{"compound": "Sr2CaAl2P4", "space_group": "C2/m", "system": "at 600 K", "method": "r2SCAN", "lattice thermal conductivity along the a axis within a single 100 nm grain [W/mK]": 1.4, "lattice contribution to the thermal conductivity along b within one grain of size 100 nm [W/mK]": 2.5, "c-axis κph within one 100 nm crystallite [W/mK]": 1.0}
{"compound": "O4SiSr2", "space_group": "Fddd, #70", "system": "T/K = 300", "method": "r2SCAN", "lattice thermal conductivity along the a axis within a single 100 nm grain [W/mK]": 3.2, "lattice contribution to the thermal conductivity along b within one grain of size 100 nm [W/mK]": 3.7, "c-axis κph within one 100 nm crystallite [W/mK]": 3.2}
{"compound": "K3S8Sc3Sn", "space_group": "R-3m, #166", "system": "T/K = 600", "method": "r2SCAN", "lattice thermal conductivity along the a axis within a single 100 nm grain [W/mK]": 1.5, "lattice contribution to the thermal conductivity along b within one grain of size 100 nm [W/mK]": 1.5, "c-axis κph within one 100 nm crystallite [W/mK]": 0.74}
{"compound": "CuEr3GeS7", "space_group": "P6_3, #173", "system": "T/K = 300", "method": "r2SCAN", "lattice thermal conductivity along the a axis within a single 100 nm grain [W/mK]": 1.2, "lattice contribution to the thermal conductivity along b within one grain of size 100 nm [W/mK]": 1.2, "c-axis κph within one 100 nm crystallite [W/mK]": 1.5}
{"compound": "Na2PtC2", "space_group": "P-3m1", "system": "at 300 K", "method": "r2SCAN", "lattice thermal conductivity along the a axis within a single 100 nm grain [W/mK]": 1.5, "lattice contribution to the thermal conductivity along b within one grain of size 100 nm [W/mK]": 1.5, "c-axis κph within one 100 nm crystallite [W/mK]": 17}
{"compound": "O6SrTa2", "space_group": "P4/mmm, #123", "system": "T/K = 300", "method": "r2SCAN", "lattice thermal conductivity along the a axis within a single 100 nm grain [W/mK]": 7.8, "lattice contribution to the thermal conductivity along b within one grain of size 100 nm [W/mK]": 7.8, "c-axis κph within one 100 nm crystallite [W/mK]": 5.1}
{"compound": "KPdZrF7", "space_group": "Pnna", "system": "at 300 K", "method": "r2SCAN", "lattice thermal conductivity along the a axis within a single 100 nm grain [W/mK]": 0.93, "lattice contribution to the thermal conductivity along b within one grain of size 100 nm [W/mK]": 1.0, "c-axis κph within one 100 nm crystallite [W/mK]": 0.81}
{"compound": "Sr2AgBiO6", "space_group": "P21/c", "system": "at 600 K", "method": "r2SCAN", "lattice thermal conductivity along the a axis within a single 100 nm grain [W/mK]": 2.2, "lattice contribution to the thermal conductivity along b within one grain of size 100 nm [W/mK]": 2.1, "c-axis κph within one 100 nm crystallite [W/mK]": 1.6}